DFT results

An inhibitor layer of FC6H4NH2 (bound by FC6H4NH2 + OH* → C6H5NF* + H2O) on amorphous SiO$_{2}$ surface with an OH density of 4.1 nm⁻² (1.45 nm² cell) was studied in rev-vdW-DF2//r2SCAN+rVV10 (remark: r2SCAN+rVV10 missed its lab check on layers' densities and losses; one patch of a glass that a learned potential made; the full layer is unfavourable at 200 °C and 100 Pa; the slab has a lower form; this layer may not form), where its differential reaction energy per molecule between coverages of 2.8 and 3.4 nm⁻² equals 0.29 eV and its differential reaction energy per molecule between coverages of 3.4 and 4.1 nm⁻² equals 0.91 eV.
Within rev-vdW-DF2//r2SCAN+rVV10, an inhibitor layer of methanethiol (bound by MeSH → CH3S* + ½ H2) on TiN(100) (clean surface) (1.78 nm² cell) (remark: r2SCAN+rVV10 missed its lab check on layers' densities and losses; its electronic state is in doubt) is found to have a differential reaction energy per molecule between coverages of 3.9 and 5 nm⁻² of -1.06 eV, a differential reaction energy per molecule between coverages of 5 and 5.6 nm⁻² of -0.99 eV, a differential reaction energy per molecule between coverages of 5.6 and 6.2 nm⁻² of -0.35 eV and a differential reaction energy per molecule between coverages of 6.2 and 6.7 nm⁻² of -0.12 eV.
Within rev-vdW-DF2, an ordered monolayer of the sulfonic acid C10H5F17O3S (R-SO3H → RSO3* + H*, R = 1H,1H,2H,2H-perfluorodecyl, H* on a surface anion) on bare (001) surface of the monoclinic polymorph of WO$_{3}$ (remark: not checked against measurements; a small difference, which magnifies errors; at one density or more, protons moved, so the layer isn't quite the equation's product) is found to have a ΔE per added molecule (1.84 → 3.69 molecules/nm², ΔE < 0 favorable) of -2.2 eV.
An inhibitor layer of butylamine (bound by BuNH2 → C4H10N* + ½ H2) on bare W(110) surface (1.48 nm² cell) was studied in optB88-vdW//r2SCAN+rVV10 (remark: r2SCAN+rVV10 missed its lab check on layers' densities and losses; this form may be reached only by further steps), where its differential reaction energy per molecule between coverages of 4 and 4.7 nm⁻² equals -1.44 eV, its differential reaction energy per molecule between coverages of 4.7 and 5.4 nm⁻² equals -1.57 eV, its differential reaction energy per molecule between coverages of 5.4 and 6.1 nm⁻² equals -0.94 eV and its differential reaction energy per molecule between coverages of 6.1 and 6.7 nm⁻² equals 1.32 eV.